DFT results

TM run on (010) Y3Au2Ge4 surface in C2/m, t_film = 8.7 Å (remark: doubtful: it includes the strain energy of another functional's geometry) finished: surface energy σ = 1.26 J/m^2
PET-MAD-S 1.6 (machine-learned potential) run on (100) BaSrZnP2 surface in Cmc21, t_film = 8.5 Å finished: surface energy σ = 0.88 J/m^2
DFT-PBEsol run on (010) Fe2CoNi3 surface in Cmmm, t_film = 5.2 Å finished: surface energy σ = 2.74 J/m^2
DFT (r2SCAN) run on (10-11) Ba2SrSb2 surface in P-3m1, t_film = 12.3 Å finished: surface energy σ = 0.43 J/m^2
DFT-PBEsol run on (11-20) MgPb2Sn2S5 surface in R3m, t_film = 4.0 Å finished: surface energy σ = 0.21 J/m^2
hybrid DFT (HSE06) run on RbY2TlS4 in P-6m2, (11-20) surface, 4.0 Å film finished: surface energy σ = 0.45 J/m^2
HISS run on (110) Ta4W4Mo3 surface in C2/m, t_film = 8.9 Å (remark: doubtful: it includes the strain energy of another functional's geometry) finished: surface energy σ = 3.70 J/m^2
hybrid DFT (HSE06) run on (110) Mg3AuZn2 surface in P4/mmm, t_film = 9.3 Å (remark: doubtful: it includes the strain energy of another functional's geometry) finished: surface energy σ = 0.75 J/m^2